Calculated properties

- La₃ZnIn₂ (space group P4/mmm, #123): DFT-HSE06 (remark: without LO-TO splitting) maximum zone-center phonon frequency (no LO-TO splitting) 116 cm-1
- LaScGa₂ (space group P4/mmm, #123): optB88-vdW (remark: without LO-TO splitting) maximum zone-center phonon frequency (no LO-TO splitting) 190 cm-1
- TiNbWN₃ (space group P6̄, #174): DFT-PBEsol (remark: without LO-TO splitting) maximum zone-center phonon frequency (no LO-TO splitting) 597 cm-1
- NaLiO (space group F-43m): SOGGA (remark: without LO-TO splitting) maximum zone-center phonon frequency (no LO-TO splitting) 370 cm-1
- Al₂PAsO₈ (space group Cmmm, #65), +3.6% shear strain between [001] and [100]: DFT-r2SCAN (remark: without LO-TO splitting) maximum zone-center phonon frequency (no LO-TO splitting) 898 cm-1
- BaHfF₆ (space group R3̄m, #166): DFT-PBEsol (remark: without LO-TO splitting) maximum zone-center phonon frequency (no LO-TO splitting) 599 cm-1
- BaPbI (space group R3̄m, #166), +1% uniaxial strain along [11-20]: r²SCAN+D3(BJ) (remark: without LO-TO splitting) maximum zone-center phonon frequency (no LO-TO splitting) 119 cm-1
- Cd₂BeSSe₂ (space group P3m1, #156): DFT-r2SCAN (remark: without LO-TO splitting) maximum zone-center phonon frequency (no LO-TO splitting) 589 cm-1
- CuGaSTe (space group P3̄m1, #164): r²SCAN+D3(BJ) (remark: without LO-TO splitting) maximum zone-center phonon frequency (no LO-TO splitting) 321 cm-1
- SnPbSi₂O₈ (space group Cmmm, #65): PET-OMAD-S (machine-learned potential) (remark: without LO-TO splitting) maximum zone-center phonon frequency (no LO-TO splitting) 791 cm-1
- AuRh (space group P-6m2): DFT-PBEsol (remark: without LO-TO splitting) maximum zone-center phonon frequency (no LO-TO splitting) 205 cm-1
- ordered Rb₀.₅Li₀.₅Br (space group Immm, #71): vdW-DF2 (remark: without LO-TO splitting) maximum zone-center phonon frequency (no LO-TO splitting) 355 cm-1
- YCl (space group R3̄m, #166): HSE03 (remark: without LO-TO splitting) maximum zone-center phonon frequency (no LO-TO splitting) 259 cm-1
- PdPtSn₂S₈ (space group P1̄, #2), +3.6% biaxial strain in the (100) plane, other dimensions held: r²SCAN+D3(BJ) (remark: without LO-TO splitting) maximum zone-center phonon frequency (no LO-TO splitting) 328 cm-1
- ordered Zn₀.₂₅Cd₀.₇₅S₀.₅Te₀.₅ (space group Fmm2, #42): DFT-PBEsol (remark: without LO-TO splitting) maximum zone-center phonon frequency (no LO-TO splitting) 268 cm-1
- TaZr₃C₂N₂ (space group P6̄m2, #187): PET-OMat-S (machine-learned potential) (remark: without LO-TO splitting) maximum zone-center phonon frequency (no LO-TO splitting) 686 cm-1